trigonal RhSCl (space group P-3m1)
functional: vdW-DF-cx
density: 5.14 g cm⁻³
decomposition energy ΔE_d (compound minus competing phases): -7 meV per atom

monoclinic Y4C7 (space group P21/c)
functional: Boltzmann equation in r²SCAN
coherence fraction κ_C/(κ_P + κ_C) at room temperature from r2SCAN BTE calculations: 6.51 %
mean fractional phonon linewidth ⟨Γ/ω⟩ at room temperature from r²SCAN: 1.4 %

Ba2SrO3 (space group Immm)
functional: r²SCAN
lattice thermal conductivity along the a axis at room temperature from the Boltzmann transport equation with r2SCAN: 2.97 W/m-K
b-axis lattice thermal conductivity at room temperature from the Boltzmann transport equation with r2SCAN: 2.69 W/m-K
phonon thermal conductivity along the c axis at room temperature from r2SCAN Boltzmann transport calculations: 2.45 W/m-K
Λ at κ_cum/κ_L = 0.5 (r2SCAN phonon BTE, 300 K): 17.0 nm
mean κ_lat at room temperature with no phonon–isotope scattering (r2SCAN phonon BTE): 2.71 W/m-K
Γ_4ph/Γ_total of heat-carrying phonons at room temperature (r2SCAN, BTE): 15.7 %

Tl2O (space group Fd-3m)
functional: r²SCAN
density: 10.27 g cm⁻³
decomposition energy ΔE_d (compound minus competing phases): 18 meV per atom
cohesive energy: 2.98 eV atom⁻¹
expt.: Tl2O (R-3m): cohesive energy 2.69 eV per atom (heats of formation); Tl2O (rhombohedral, R-3m): density 10.36 g/cm³

tetragonal Cu2MgO4 (space group I41/a)
functional: r²SCAN+U
G: 71 GPa
Young's modulus: 182 GPa

TiNbO3N (space group P21)
functional: r²SCAN
E_f: -2.6 eV atom⁻¹

tetragonal ZrTi4C5 (space group I4/m), spin-orbit: if heavy
functional: phonons alone in r²SCAN, at 300 K
resistivity due to electron-phonon scattering at room temperature: 16.44 uOhm cm
r2SCAN electron mean free path at room temperature, including any spin-orbit correction: 18.1 nm

3C-SiC (space group F-43m), bands: hse06, direction: fastest, kelvin: 300, field: 100, length: 50
functional: ensemble Monte Carlo (on r²SCAN's valleys corrected by HSE06)
electron v_d,max: 2.65 10⁷ cm/s
applied field needed to bring electrons to 90% of their highest drift velocity: 160 kV/cm
drop in electron drift velocity from its peak to its value at twice the peak field: 18 %
electron drift velocity v_d at E = 100 kV/cm: 2.13 10⁷ cm/s
average electron energy at 100 kV/cm: 0.106 eV
average electron transit velocity for the first 50 nm traveled in a 100 kV/cm field: 1.98 10⁷ cm/s

MgNi3O7 (space group P63)
functional: r²SCAN
density: 4.73 g cm⁻³
decomposition energy ΔE_d (compound minus competing phases): 42 meV per atom
cohesive energy: 4.49 eV atom⁻¹

hexagonal PbTe (space group P63/mmc)
functional: r²SCAN+rVV10
G: 25 GPa
Young's modulus: 62 GPa
expt.: PbTe (Fm-3m): shear modulus 22.6 GPa, Young's modulus 56.9 GPa

RbKHfTaON3 (space group R3m)
functional: r²SCAN
volume per atom: 15 Å³ per atom

trigonal (SF3)(BF4) (space group P-3)
functional: HSE06+D3
E_f: -2.3 eV atom⁻¹
expt.: (SF3)(BF4) (phase not stated): formation enthalpy -2025 kJ/mol (298 K)

CuAl5S8 (space group F-43m), temperature: 300
functional: r²SCAN
lattice contribution to the thermal conductivity at room temperature, maximized over direction (Boltzmann equation, r2SCAN functional): 7.90 W/m-K
mean κ_lat at room temperature with no phonon–isotope scattering (r2SCAN phonon BTE): 7.93 W/m-K
Γ_4ph/Γ_total of heat-carrying phonons at room temperature (r2SCAN, BTE): 5.8 %
Λ at κ_cum/κ_L = 0.5 (r2SCAN phonon BTE, 300 K): 93.0 nm
lattice thermal conductivity along the a axis at room temperature from the Boltzmann transport equation with r2SCAN: 7.90 W/m-K
b-axis lattice thermal conductivity at room temperature from the Boltzmann transport equation with r2SCAN: 7.90 W/m-K

rhombohedral Na6LiSc14As7S14 (space group R-3)
functional: r²SCAN
E_f: -1.8 eV atom⁻¹

rhombohedral LaSm2Th4N7 (space group R-3m)
functional: r²SCAN
volume per atom: 17 Å³ per atom

orthorhombic NaMoO2(BrO4) (space group P21212)
functional: r²SCAN
r2SCAN-calculated ε_inf: 4.27

ScCu2Si2 (space group I4/mmm)
functional: r²SCAN
density: 5.23 g cm⁻³
decomposition energy ΔE_d (compound minus competing phases): -35 meV per atom
cohesive energy: 4.76 eV atom⁻¹
density of states at the Fermi level: 0.20 per eV per atom

rhombohedral CuAlO2 (space group R-3m), temperature: 300, grain: 20
functional: Boltzmann equation in PET-MAD, on a structure that the potential relaxed and DFT didn't
wave-like tunneling fraction of κ_L at room temperature from the Boltzmann transport equation with a machine learning potential: 0.31 %
four-phonon scattering fraction for heat-carrying phonons at room temperature (BTE, MLIP): 11.2 %
Λ_50 at room temperature (phonon BTE, MLIP): 80.3 nm
κ_ph(300 K) along a from Boltzmann transport with a machine-learned force field: 49.54 W/m-K
BTE-calculated LTC along the b axis at room temperature using a machine-learning force field (MLFF): 49.54 W/m-K
lattice contribution to the c-axis thermal conductivity at room temperature from Boltzmann transport theory with a machine learning potential (MLP): 79.02 W/m-K
expt.: thermal conductivity 3.5 W/(m K) (delafossite, 298 K), thermal conductivity 3.5 W/(m K) (delafossite, 298 K, bulk material)

YSi3O2 (space group P-3m1)
functional: r²SCAN
B_0: 119 GPa

orthorhombic Mo3N4 (space group Pnnm)
functional: r²SCAN
volume per atom: 11 Å³ per atom

trigonal Mg2As2Te2Se3 (space group P-3m1), temperature: 600, carriers: electrons, doping: 19
functional: r²SCAN
AMSET n-type PF_best/PF_worst at 600 K and the optimal doping for the best axis: 5.7
zT_max (n-type, 600 K, assumed κ_lat): 0.68
electron deformation potential: 3.7 eV
high-frequency dielectric constant used as input to AMSET: 14.9

hexagonal TiOs3B8 (space group P63/mmc)
functional: r²SCAN
density: 10.84 g cm⁻³
decomposition energy ΔE_d (compound minus competing phases): 72 meV per atom
cohesive energy: 6.89 eV atom⁻¹
density of states at the Fermi level: 0.24 per eV per atom

rhombohedral SrAlGeO3(BO3) (space group R-3)
functional: r²SCAN
E_f: -2.7 eV atom⁻¹

monoclinic Ta2Te3 (space group C2/m)
functional: rev-vdW-DF2
E_f: -0.3 eV atom⁻¹